- Cs₂SnI₆ double perovskite, S_I, substitution level 1/24: DFT (PBE) calculated gap between filled and empty levels 0.000 eV